Computed values

PBEsol gives Cd5 Mg2 S1 Te6 [Cm] (uniaxial strain ∥ [010]: +2%) an average electron effective mass of 0.10 m_e.